Simulation summary

We ran DFT (r2SCAN) on InYAl2N4 in P3m1 and found that its theoretical direct band gap is 1.827 eV.
Experiment gives BaS (cubic, Fm-3m) an ionisation energy of 4.9 eV (298 K, photoelectric threshold). We ran DFT (PBEsol) on the (11-20) surface of hexagonal barium sulfide in P6_3/mmc (4.4 Å film) and found that its ionisation energy is 4.62 eV.
When bismuth substituting for tungsten (BiW) in trigonal MoWSeTe3 in P3m1 (1 in 4) is calculated with rev-vdW-DF2, the cell length a is 3.491 Å, the lattice parameter c is 14.44 Å, the mean dopant-site bond length (CN = 6) is 3.084 Å and the change in cell volume per atom is 5.323 %.
When Pb substituting for Sc in ScB3O6 in C2 (1 in 4) is calculated with SevenNet-0 (machine-learned potential), the substitutional energy is 6.59 eV.
When a neutral vacant carbon site (VC) (site 1 of 3) in monoclinic Nb2Ta3C5 in C2/m (30-atom cell, from the pure elements) is calculated with SevenNet-0 (machine-learned potential), the formation enthalpy is 0.53 eV.
We ran rigid-ion Morse (force field) on the (11-20) surface of alpha-LiAlO2 in R-3m (9.8 Å film) and found that its surface energy is 2.65 J/m2.
We ran DFT-LDA on monoclinic Ga4In2As5P in Cm (remark: doubtful: it includes the strain energy of another functional's geometry) and found that its formation energy from the elements is -0.27 eV atom⁻¹.
We ran DFT (PBE) on the (001) surface of Ta2VC3 in Immm (13.7 Å film) and found that its work function is 3.99 eV.
When the (11-20) surface of trigonal Zn2STe in P3m1 (8.1 Å film) is calculated with r2SCAN+D3(BJ), the electron affinity is 3.23 eV.
We ran PBE0 on niobium substituting for titanium (NbTi) in rhombohedral TiSiC2 in R3m (1 in 7) and found that its theoretical HOMO-LUMO energy gap ΔEHL is 0.000 eV, its total spin moment per cell is 1 Bohr magnetons and its largest local magnetic moment (spin contribution) is 0.121 Bohr magnetons.
When Ge2SbBiTe5 in P3m1 is calculated with rev-vdW-DF2, the cell length a is 4.302 Å and the lattice parameter c is 17.23 Å.
In the lab, HfC (phase not stated) shows a mean surface energy of 2.13 J/m² (1723 K, multiphase equilibrium). We ran PET-OMAD-S (machine-learned potential) on the (001) surface of B1 hafnium carbide (13.8 Å film) and found that its surface energy is 1.91 J/m2.
We ran DFT (PBEsol) on the (110) surface of cubic GaAuLi2 in F-43m (4.4 Å film) (remark: doubtful) and found that its work function is 3.17 eV.
When neutral antisite phosphorus on the gallium sublattice (PGa) in trigonal Al2GaAs2P in P3m1 (24-atom cell) is calculated with DFT (r2SCAN), the mean outward displacement of first-shell atoms from the defect site is 0.060 Å and the largest displacement of a host atom is 0.080 Å.
We ran RPBE on orthorhombic WTa2Hf2C5 in Imm2 (remark: doubtful: it includes the strain energy of another functional's geometry) and found that its formation energy from the elements is -0.63 eV atom⁻¹.
When the (11-20) surface of GeSi2 in P3m1 (3.9 Å film, hydrogen-capped) is calculated with hybrid DFT (HSE06), the theoretical direct band gap is 2.850 eV.
When a neutral hydrogen interstitial (H(i)) in monoclinic BTO in Pm (30-atom cell) is calculated with DFT-LDA, the theoretical HOMO-LUMO energy gap ΔEHL is 0.000 eV.
When the (11-20) surface of Mg2Zn2S3Se in P3m1 (5.9 Å film) is calculated with SevenNet-l3i5 (machine-learned potential), the surface energy is 0.49 J/m2.
We ran DFT (PBE) on the (11-20) surface of rhombohedral Al3Ga2As4Sb in R3m (6.2 Å film) and found that its surface energy is 0.62 J/m2.
When the (11-20) surface of trigonal MoTaCN in P3m1 (5.9 Å film) is calculated with DFT (PBE), the surface energy is 2.41 J/m2.
We ran DFT (PBE) on the (010) surface of orthorhombic MoW2Si6 in Immm (7.9 Å film) and found that its average distance from each atom to its closest neighbor is 2.550 Å, its film thickness (nucleus to nucleus) is 6.380 Å and its minimum atomic pair distance r_min is 2.537 Å.
We ran DFT (PBEsol) on the (110) surface of orthorhombic WTiGe2Si2 in F222 (4.1 Å film) and found that its average distance from each atom to its closest neighbor is 2.448 Å, its film thickness (nucleus to nucleus) is 3.324 Å and its minimum atomic pair distance r_min is 2.336 Å.
We ran LAK on a neutral vacant tin site (VSn) (site 2 of 3) in triclinic SnSiGe2 in P1 (24-atom cell, from the pure elements) (remark: doubtful: it includes the strain energy of another functional's geometry) and found that its formation enthalpy is 2.35 eV.
We ran DFT (PBE) on the (001) surface of tetragonal Ta4N5 in I4/m (8.6 Å film) and found that its average distance from each atom to its closest neighbor is 2.072 Å, its film thickness (nucleus to nucleus) is 6.869 Å and its minimum atomic pair distance r_min is 2.040 Å.